DFT results

slab model of the antipolar orthorhombic Pbca ZrO2 (100) surface (free-standing, 6 cation layers), indexed on a 10.1 × 5.3 × 5.1 Å cell, at +1.5% biaxial strain, bare / PBEsol on r2SCAN+rVV10 geometries (remark: not checked against measurements; it may have no barrier to the lower form; only metastable) / surface energy (mean of both faces, relative to the equally strained crystal): 1.63 J/m² / formation energy from unstrained monoclinic (P21/c) bulk: 533.2 meV per cation / unsigned vacuum potential jump ΔV_vac between opposite faces: 0.00 eV
unsupported (10-10)-oriented slab of 5 cation layers from the P-3m1 hexagonal polymorph of La2O3, indexed on a 3.9 × 3.9 × 6.1 Å cell, bare / one-shot HSE06 on r2SCAN+rVV10 orbitals and geometries (remark: not checked against measurements) / surface energy (mean of both faces): 1.33 J/m² / ΔE vs. bulk hexagonal (P-3m1): 397.5 meV per cation
a free-standing (001) film of 6 cation layers cut from tetragonal (P42/nmc) Hf0.5Zr0.5O2, indexed on a 3.6 × 3.6 × 5.2 Å cell, Hf and Zr in alternate planes, at -1.5% biaxial strain, bare / one-shot HSE06 on r2SCAN+rVV10 orbitals and geometries (remark: not checked against measurements; it may have no barrier to the lower form; only metastable) / surface energy (mean of both faces, relative to the equally strained crystal): 1.27 J/m² / formation energy from unstrained monoclinic (P21/c) bulk: 478.8 meV per cation
a free-standing (001) film of 6 cation layers cut from α-PbO2-type (Pbcn) GeO2, indexed on a 4.3 × 5.3 × 4.8 Å cell, 2×1 cell, with 2 H2O taken up on each face per 46 Å² cell / r2SCAN on r2SCAN+rVV10 geometries (remark: the same calculation in r2SCAN+rVV10 missed its lab check) / surface energy (mean of both faces, relative to the crystal and free H2O at 0 K): 0.45 J/m² / total-energy change on adsorption per H2O added to the pristine slab (negative if stabilizing): -1.399 eV
unsupported (100) thin film of fluorite-structured CeO2 (Fm-3m) with 6 cation layers, with 1 HCl taken up on each face per 29 Å² cell / r2SCAN on r2SCAN+rVV10 geometries (remark: not checked against measurements) / surface energy (mean of both faces, relative to the crystal and free HCl at 0 K): 0.58 J/m² / ΔE relative to bulk Fm-3m fluorite and free HCl (0 K): 178.1 meV per cation / total-energy change on adsorption per HCl added to the pristine slab (negative if stabilizing): -2.007 eV
vacuum-separated HfO2 (101) slab containing 8 cation planes and constructed from the nonpolar orthorhombic structure (space group Pbcn), indexed on a 4.9 × 5.7 × 5.2 Å cell, with 2 H2O taken up on each face per 41 Å² cell / r2SCAN+rVV10 (remark: this method missed its lab check) / surface energy (mean of both faces, relative to the crystal and free H2O at 0 K): 0.45 J/m²
(010)-oriented freestanding β-Ga2O3 (C2/m) film 10 cation layers thick, indexed on a 12.2 × 3.0 × 5.8 Å cell, in-plane lattice relaxed, with areas as cut, bare / r2SCAN on r2SCAN+rVV10 geometries (remark: not checked against measurements) / surface energy (mean of both faces): 1.50 J/m² / relative energy vs. the bulk β-C2/m structure: 322.6 meV per cation / unsigned vacuum potential jump ΔV_vac between opposite faces: 0.00 eV
Co (space group P63/mmc, hexagonal), (3-1-20) slab, unreconstructed, terrace ending in a close pair of planes, vicinal to (10-10), lowest-energy edge termination in PBEsol, whose least coordinated atom is Co with 7 neighbours / LDA on rescaled PBEsol geometries (remark: not checked against measurements) / surface energy: 3.24 J/m² [experiment: Co (phase not stated): mean surface energy = 2.282 J/m² (high temperature, printed temperature unit doubtful)]